When Cd₄Zn₂S₃Te₃ [Cm] (biaxially strained by -0.5% in the (001) plane) is calculated with Stillinger-Weber (force field), the strain energy per atom is 0.472 meV atom⁻¹ and the average in-plane stress (tensile positive) is -0.553 GPa.

When AuLi₄ [I4/m] is calculated with WC, the average DOS within approximately ±0.2 eV of the Fermi level is 0.364 states/eV per atom.

We ran HSE06 hybrid DFT on Hf₂BAs [Cmcm] and found that its volume is 16.2 Å³/atom.

When B1 NpS (biaxially strained by +0.8% in the (001) plane) is calculated with DFT (PBEsol), the volume is 19.9 Å³/atom.